First-principles data

Al4Dy3 (P-4m2, #115); r²SCAN (remark: 4f moments left out); net spin moment: 0.00 μB/atom
Al3Ag5 (C2/m, #12); r²SCAN; net spin moment: 0.00 μB/atom